Task: estimate the HSE06 result for Ag$_{2}$CeRb$_{2}$Se$_{4}$ [#12].
Answer: calculated band gap E$_{g}$ 1.13 eV

Q: What does r2SCAN+U+rVV10 give for Na2TlMnI6 [R3]?
A: The calculated band gap E$_{g}$ is 0.00 eV.